Calculated properties

PBEsol+DMFT gives Nb2VC3 (space group P4/mmm, #123) a largest long-lived d-shell local moment in the paramagnetic state of 0.222 μB, a largest instantaneous d-shell moment m_inst of 1.789 μB and a quasiparticle mass renormalisation of 1.184.
PBEsol+DMFT gives Ti2CN (space group P-3m1, #164) a largest long-lived d-shell local moment in the paramagnetic state of 0.095 μB, a largest instantaneous d-shell moment m_inst of 1.500 μB and a quasiparticle mass renormalisation of 1.142.
PBEsol+DMFT predicts that Fe2Ga2Ge (space group C2/m, #12) (remark: not the ground state; doubtful: the result may owe much to the strain of another method's geometry) has a largest long-lived d-shell local moment in the paramagnetic state of 1.176 μB, a largest instantaneous d-shell moment m_inst of 2.009 μB and a quasiparticle mass renormalisation of 2.656.
PBEsol+DMFT gives ZnCo2In (space group P4/mmm) a largest long-lived d-shell local moment in the paramagnetic state of 0.282 μB, a largest instantaneous d-shell moment m_inst of 1.385 μB and a quasiparticle mass renormalisation of 1.708.